Computed values

Crystal  Symmetry  Functional  Remark  Highest phonon wavenumber at q = 0 (without LO–TO splitting) [cm-1]
MnH2P2O7  C2/c  r²SCAN+U  without LO-TO splitting  2869